Simulation summary

Y3IrGa3Ge2 (space group P-62m, hexagonal) by DFT (r2SCAN) -> EFG tensor eigenvalue Vzz for Y 2.51 ×10²¹ V/m², quadrupole asymmetry parameter for yttrium 0.22, EFG tensor eigenvalue Vzz for Ga -10.4 ×10²¹ V/m², quadrupole asymmetry parameter for gallium 0.30, magnitude of the Ga quadrupole coupling constant 42.9 MHz, max. NQR freq. (Ga) 21.8 MHz